1. Ca4C3 (P2/m, no. 10): r2SCAN meta-GGA density ρ 2.13 g/cc, energy relative to competing phases 78 meV per atom, cohesive energy of the solid 4.58 eV atom⁻¹, Fermi-level density of states 0.27 per eV per atom
2. Fe2NiGa (P4/nmm, no. 129): r2SCAN meta-GGA modulus of rigidity 67 GPa, elastic modulus (E) 178 GPa
3. ZnWN2 (P3m1, no. 156), (01-14) face: r2SCAN meta-GGA (remark: may be polar) surface formation energy 2.14 J m-2
4. ScWGe2 (Pnma): r2SCAN meta-GGA enthalpy of formation -0.39 eV atom⁻¹
5. CmPS3 (P-1, no. 2): r²SCAN+rVV10 enthalpy of formation -1.24 eV atom⁻¹
6. MgZn4Te5 (R3m, no. 160): HSE06+D3 computed band gap E_g 2.45 eV
7. Zr4C3 (P2/c): r2SCAN meta-GGA magnetic moment per atom 0.00 Bohr magnetons per atom
8. Mo3Ge2 (P4/mbm, no. 127): r2SCAN meta-GGA enthalpy of formation 0.10 eV atom⁻¹